Q: What does SCAN+rVV10 give for V$_{\mathrm{Mo}}^{0}$ (site 2 of 4) in molybdenum oxide (MoO$_3$) in #1 (32-atom cell, Mo-rich growth conditions) (remark: doubtful: it includes the strain energy of another functional's geometry)?
A: The formation energy E$_f$ is 12.0 eV.

Task: estimate the PBEsol result for Zn4STe2Se in Pm.
Answer: mean separation ⟨d⟩ between tellurium and its 4 closest neighbors 2.589 Å and mean separation ⟨d⟩ between selenium and its 4 closest neighbors 2.453 Å